Simulation summary

- Nb3WMo (C2/m), (20-1) surface: r²SCAN (remark: on (20−1), next to Nb) barrier to splitting adsorbed H2 in r2SCAN 0.01 eV, transition-state energy for splitting H2 in r2SCAN -0.28 eV
- tetragonal Al2 Mg1 N4 Si1 (I-42m, tetragonal): HSE06 calculated least direct gap 4.69 eV, density 3.22 g/cm³, energy above competing phases 44 meV/atom
- Sm2GaTe (Cmcm): HSE06 (remark: 4f levels left out) calculated band gap 0.00 eV
- monoclinic In1 Na1 O6 Si2 (C2/c, monoclinic): r²SCAN energy of formation -2.64 eV/atom
- Bi2Ge3S6 (R3m): r²SCAN+rVV10 volume 22.9 Å³/atom
- tetragonal Ba2 Nb1 S4 (I4/mmm, tetragonal): r²SCAN density 4.47 g/cm³, energy above competing phases 25 meV/atom, cohesive energy 5.11 eV/atom, states at Fermi level 0.29 per eV per atom
- rhombohedral In1 Mg16 O48 Sn15 (R3, rhombohedral): r²SCANh volume 11.2 Å³/atom
- orthorhombic B1 Fe1 (Cmcm, orthorhombic), (111) surface: PET-MAD, on structures that it relaxed and DFT didn't (remark: on (111), next to B and Fe) energy of H2's fragments side by side by a learned potential, which relaxed the structures -0.82 eV
- orthorhombic Mo1 Pt2 (Immm, orthorhombic): r²SCAN energy of formation -0.39 eV/atom
- cubic Bi1 Ni1 Zn1 (F-43m, cubic): r²SCAN (remark: another defect is cheaper) energy of the cheapest swap of two unlike atoms 1.08 eV
- rutile SnO2: a search for surface states (r²SCAN) (remark: may differ on a face or cut of like energy) calculated reach of empty surface states into the gap 0.00 eV, calculated reach of filled surface states into the gap 0.56 eV, calculated part of the gap that surface states fill 0.56 eV
- BaAg2Ge2 (I4/mmm): r²SCAN+rVV10 net moment 0.00 μB/atom
- cubic C1 Lu1 Rh3 (Pm-3m, cubic): r²SCAN+rVV10 energy of formation -0.59 eV/atom
- triclinic Ca1 In8 Mg15 N32 P8 (P1, triclinic): r²SCANh net moment 0.00 μB/atom
- triclinic ordered Ga0.5Al1.5O3 (P-1, triclinic), O vacancy: the study of a defect (r²SCAN, against HSE06's band edges) mid-gap formation energy of an O vacancy at the oxygen-poor limit 2.04 eV
- orthorhombic Ca1 F6 Zn2 (Pbcn, orthorhombic), (311) surface: r²SCAN ionization energy 8.08 eV
- monoclinic C1 O5 Sc5 (C2/m, monoclinic): r²SCAN shear modulus 116 GPa, Young's modulus 285 GPa
- Zr10Ga3Sb3 (P-62m): r²SCAN density 7.21 g/cm³, energy above competing phases 23 meV/atom, cohesive energy 5.29 eV/atom, states at Fermi level 0.47 per eV per atom
- rhombohedral Mg3 O8 V2 (R-3m, rhombohedral): r²SCAN bulk modulus 126 GPa
- orthorhombic ordered GeTe0.25Se0.75 (Pmn21, orthorhombic): r²SCAN+rVV10 energy of the cheapest swap of two unlike atoms 1.04 eV
- orthorhombic Fe1 O8 Pt1 Sr4 (Cmmm, orthorhombic): HSE06 calculated least direct gap 0.91 eV
- monoclinic As2 Hg1 O8 Zr1 (C2/m, monoclinic): r²SCAN+rVV10 volume 15.2 Å³/atom
- luzonite Ga3AlAs4 (P-43m): HSE06 calculated least direct gap 1.74 eV; vs experimental value: Ga0.75Al0.25As (alloy, F-43m): band gap = 1.81 eV (film, 300 K, direct, reflectivity)
- monoclinic Cs1 N2 O6 (C2/c, monoclinic): r²SCAN volume 16.9 Å³/atom